| compound | space group | system | method | remark | directionally averaged hole effective mass (harmonic mean) [m0] |
|---|---|---|---|---|---|
| Li10SiP2Se12 | #105 | -1% uniaxial strain along [100] | HSE06 | doubtful | 2.640 |